Si(110):H with one H on every top-layer Si atom, plus 4.8 adsorbed H per nm², removal of one surface atom as SiH4(g), 1.25 nm² surface cell by HSE06//r2SCAN+rVV10 (remark: not checked against measurements; a rebuilt layer, which a real surface needn't reach; an upper bound) => removal energy at the easiest site found, with any ligands taken from the surface 0.57 eV
initially bare amorphous InGaZnO4, after replacing 3.4 O per nm² by 2 F each, removal of one surface atom as InF3(g), 1.16 nm² cell by r2SCAN+rVV10 (remark: not checked against measurements; a rebuilt layer, which a real surface needn't reach; an upper bound; one patch of a glass that a learned potential made) => removal energy at the easiest site found, with any ligands taken from the surface 7.04 eV
amorphous Al2O3 with 2.7 oxygen atoms per nm² of its clean surface exchanged for chlorine at 2 Cl per O, removal of one surface atom as AlCl3(g), 1.11 nm² surface cell by rev-vdW-DF2//r2SCAN+rVV10 (remark: not checked against measurements; a rebuilt layer, which a real surface needn't reach; an upper bound; one patch of a glass that a learned potential made) => removal energy at the easiest site found, with any ligands taken from the surface 4.12 eV
bare buckled-dimer Ge(100), p(2×2) cell, following chlorine adsorption to 1.6 × 10¹⁴ cm⁻², removal of one surface atom as GeCl2(g), 1.28 nm² surface cell by HSE06//r2SCAN+rVV10 (remark: not checked against measurements; an upper bound) => removal energy at the easiest site found, with any ligands taken from the surface 3.48 eV
restructured clean m-HfO2(001) after substituting 2 F for each of 8.5 O atoms per nm², removal of one surface atom as HfF4(g), 1.05 nm² surface cell by RPBE//r2SCAN+rVV10 (remark: not checked against measurements; a rebuilt layer, which a real surface needn't reach; an upper bound) => removal energy at the easiest site found, with any ligands taken from the surface 0.46 eV
dimerized Si0.5Ge0.5(100) (2×1) with one Cl at each end of every dimer, after O adsorption at an areal density of 0.8 atoms per nm², removal of one surface atom as SiO(g), 1.23 nm² surface cell by r2SCAN+rVV10 (remark: not checked against measurements; a rebuilt layer, which a real surface needn't reach; an upper bound; one random arrangement of the alloy) => removal energy at the easiest site found, with any ligands taken from the surface 4.91 eV
Cl-covered Cu(111) at a coverage of 6.1 Cl atoms/nm², starting from the clean surface, removal of one surface atom as CuCl(g), 0.66 nm² surface cell by r2SCAN+rVV10 (remark: not checked against measurements; an upper bound) => removal energy at the easiest site found, with any ligands taken from the surface 4.58 eV
H-covered Al(100) at a coverage of 3.1 H atoms/nm², starting from the clean surface, removal of one surface atom as Al(g), 1.27 nm² surface cell by RPBE//r2SCAN+rVV10 (remark: not checked against measurements; an upper bound) => removal energy at the easiest site found, with any ligands taken from the surface 3.71 eV